Ni5GeSe2 [I4/mmm]; r²SCAN+rVV10; formation enthalpy -0.3 eV atom⁻¹
C14H13AuClN3 [P-1]; r²SCAN+rVV10; formation enthalpy 0.0 eV atom⁻¹
BaAg [Cmcm]; r2SCAN; formation enthalpy -0.3 eV atom⁻¹
Mg2Hf2Rh3 [R-3m]; r2SCAN; formation enthalpy -0.7 eV atom⁻¹